1. tetragonal VCrPd (space group No. 129): r²SCAN vanadium 3d occupation number per atom 3.8, occupied V 3d band centre relative to EF -2.13 eV, chromium 3d occupation number per atom 5.1, occupied Cr 3d band centre relative to EF -2.38 eV, palladium 4d occupation number per atom 9.2, occupied Pd 4d band centre relative to EF -3.61 eV
2. orthorhombic MgZnMnSiO6 (space group No. 64): r2SCAN+U oxygen 2p occupation number per atom 5.2, band center ε_2p − E_VBM of occupied O states -2.80 eV
3. orthorhombic BaCuIn4 (space group No. 51): r²SCAN barium 5p occupation number per atom 5.9, occupied Ba 5p band centre relative to EF -14.33 eV, copper 3d occupation number per atom 9.7, occupied Cu 3d band centre relative to EF -3.50 eV, indium 5s occupation number per atom 1.3, occupied In 5s band centre relative to EF -5.24 eV
4. KVO2(HPO4) (space group Pbca): r²SCAN potassium 3p occupation number per atom 6.0, band center ε_3p − E_VBM of occupied K states -10.67 eV, vanadium 3d occupation number per atom 2.9, band center ε_3d − E_VBM of occupied V states -3.22 eV, hydrogen 1s occupation number per atom 0.4, band center ε_1s − E_VBM of occupied H states -7.53 eV
5. rhombohedral Sc4CoNi2Zn (space group No. 166): r²SCAN scandium 3d occupation number per atom 2.0, occupied Sc 3d band centre relative to EF -1.97 eV, cobalt 3d occupation number per atom 7.9, occupied Co 3d band centre relative to EF -2.10 eV, nickel 3d occupation number per atom 8.8, occupied Ni 3d band centre relative to EF -2.26 eV
6. orthorhombic Al2GeO4 (space group No. 40): r²SCAN oxygen 2p occupation number per atom 5.2, band center ε_2p − E_VBM of occupied O states -3.45 eV
7. Ce3AmV4O16 (space group P-4m2): r2SCAN+U cerium 5d occupation number per atom 1.1, occupied Ce 5d band centre relative to EF -5.32 eV, cerium 4f occupation number per atom 1.2, occupied Ce 4f band centre relative to EF -0.49 eV, americium 6d occupation number per atom 1.1, occupied Am 6d band centre relative to EF -5.28 eV
8. orthorhombic Cu2GaS3 (space group No. 44): r²SCAN copper 3d occupation number per atom 9.6, occupied Cu 3d band centre relative to EF -2.19 eV, gallium 4s occupation number per atom 1.0, occupied Ga 4s band centre relative to EF -8.24 eV, gallium 4p occupation number per atom 1.7, sulfur 3p occupation number per atom 4.8
9. Sr2Au4Zn3Ge (space group P-4m2): r²SCAN germanium 4p occupation number per atom 3.5, occupied Ge 4p band centre relative to EF -3.06 eV
10. Pd4BiAs (space group P21/m): r²SCAN arsenic 4s occupation number per atom 1.6, occupied As 4s band centre relative to EF -12.08 eV, arsenic 4p occupation number per atom 3.3, occupied As 4p band centre relative to EF -5.04 eV
11. Cs2ScTe3 (space group Cmcm): r2SCAN+rVV10 cesium 5p occupation number per atom 6.0, occupied Cs 5p band centre relative to EF -9.02 eV, scandium 3d occupation number per atom 1.7, occupied Sc 3d band centre relative to EF -2.09 eV, tellurium 5s occupation number per atom 1.8, occupied Te 5s band centre relative to EF -10.70 eV
12. monoclinic Li3Ce2YSe6 (space group No. 12): r²SCAN cerium 5d occupation number per atom 1.8, cerium 4f occupation number per atom 1.2, band center ε_4f − E_VBM of occupied Ce states -0.23 eV, yttrium 4d occupation number per atom 1.7, selenium 4p occupation number per atom 4.8, band center ε_4p − E_VBM of occupied Se states -2.86 eV
13. monoclinic SnRuSe (space group No. 14): r²SCAN tin 5s occupation number per atom 1.5, occupied Sn 5s band centre relative to EF -6.81 eV, tin 5p occupation number per atom 2.3, occupied Sn 5p band centre relative to EF -2.73 eV, ruthenium 4d occupation number per atom 7.3, occupied Ru 4d band centre relative to EF -2.15 eV
14. tetragonal Rb3ReH8 (space group No. 121): r²SCAN rubidium 4p occupation number per atom 6.0, band center ε_4p − E_VBM of occupied Rb states -12.10 eV, rhenium 5d occupation number per atom 6.3, band center ε_5d − E_VBM of occupied Re states -2.71 eV, hydrogen 1s occupation number per atom 1.3, band center ε_1s − E_VBM of occupied H states -3.65 eV
15. Ti4SnBiN2 (space group P-6m2): r²SCAN bismuth 6s occupation number per atom 1.7, occupied Bi 6s band centre relative to EF -11.90 eV, bismuth 6p occupation number per atom 3.3, occupied Bi 6p band centre relative to EF -3.83 eV, nitrogen 2p occupation number per atom 4.1, occupied N 2p band centre relative to EF -5.50 eV
16. hexagonal La3Mg3Ir2Pt (space group No. 189): r²SCAN lanthanum 5d occupation number per atom 2.4, occupied La 5d band centre relative to EF -2.48 eV, lanthanum 4f occupation number per atom 0.2, occupied La 4f band centre relative to EF -1.94 eV, iridium 5d occupation number per atom 8.2, occupied Ir 5d band centre relative to EF -2.37 eV
17. tetragonal SrPd2AuGe (space group No. 129): r²SCAN germanium 4p occupation number per atom 3.2, occupied Ge 4p band centre relative to EF -3.21 eV
18. monoclinic ordered La2BiSb0.5As0.5 (space group No. 10): r2SCAN+rVV10 lanthanum 5d occupation number per atom 1.9, lanthanum 4f occupation number per atom 0.2, occupied La 4f band centre relative to EF -1.19 eV, bismuth 6s occupation number per atom 1.6, occupied Bi 6s band centre relative to EF -10.10 eV, bismuth 6p occupation number per atom 3.7
19. monoclinic Sr8PdCu2 (space group No. 12): r2SCAN+rVV10 palladium 4d occupation number per atom 9.7, occupied Pd 4d band centre relative to EF -3.19 eV, copper 3d occupation number per atom 9.9, occupied Cu 3d band centre relative to EF -2.93 eV
20. K4AuOCl (space group Cmcm): r2SCAN+rVV10 chlorine 3p occupation number per atom 5.8, band center ε_3p − E_VBM of occupied Cl states -4.07 eV
21. monoclinic Ag2IrF7 (space group No. 15): r²SCAN silver 4d occupation number per atom 9.9, band center ε_4d − E_VBM of occupied Ag states -1.00 eV, iridium 5d occupation number per atom 6.2, band center ε_5d − E_VBM of occupied Ir states -4.03 eV, fluorine 2p occupation number per atom 5.5, band center ε_2p − E_VBM of occupied F states -4.40 eV
22. monoclinic RbCrSnS4 (space group No. 6): r2SCAN+rVV10 tin 5p occupation number per atom 2.0, sulfur 3p occupation number per atom 4.7, band center ε_3p − E_VBM of occupied S states -2.14 eV
23. LaYRh4Sn2 (space group P-6m2): r²SCAN lanthanum 5d occupation number per atom 2.0, occupied La 5d band centre relative to EF -2.42 eV, lanthanum 4f occupation number per atom 0.2, occupied La 4f band centre relative to EF -1.74 eV, yttrium 4d occupation number per atom 1.9, occupied Y 4d band centre relative to EF -2.46 eV
24. hexagonal Y5Te3 (space group No. 193): r2SCAN+rVV10 yttrium 4d occupation number per atom 2.4, occupied Y 4d band centre relative to EF -2.21 eV, tellurium 5s occupation number per atom 1.6, occupied Te 5s band centre relative to EF -13.01 eV, tellurium 5p occupation number per atom 4.3, occupied Te 5p band centre relative to EF -4.82 eV